Calculations on chalcopyrite CdSiAs2 with DFT (r2SCAN) yield a formation energy E_f of the most favorable swap defect between two different elements of 1.82 eV.